Computed values

PBEsol+U gives BaPbTi<sub>2</sub>O<sub>6</sub> (space group Pmm2, no. 25) (remark: doubtful) a hole mass (harmonic mean over directions) of 0.890 m_e.

AM05 gives BeMgO<sub>2</sub> (space group P3m1, no. 156) a hole mass (harmonic mean over directions) of 1.270 m_e.

GGA-PBEsol gives CuAlTi<sub>2</sub>O<sub>6</sub> (space group R3, no. 146) (-2.25% biaxial strain in the (0001) plane) (remark: doubtful) a hole mass (harmonic mean over directions) of 3.351 m_e.

GGA-PBEsol gives GaAl<sub>5</sub>N<sub>6</sub> (space group P-6m2, no. 187) a hole mass (harmonic mean over directions) of 0.515 m_e.